Within r2SCAN ΔSCF, a Ga atom (neighbours O at 1.83, 1.89 and 1.90 Å; H at 1.55 Å; nearest metal Zn at 3.06 Å; 1.55 Å from the defect) at interstitial H (charge -1; as H on metal; nearest metals Ga at 1.6 Å, In at 2.9 Å, Zn at 2.9 Å, In at 3.1 Å and Zn at 3.1 Å) in a-InGaZnO₄ at a low density of 4.75 g/cm³ (remark: not checked against measurements; a learned potential made the glass; the structure isn't a minimum in HSE06; usually not the lowest form at this charge; includes a lasting rearrangement of the glass; without the cell's charged background, about 0.2 eV higher per unit of positive charge) is found to have a Ga 2p BE shift vs. mean Ga BE of the defect-free film of -0.24 eV.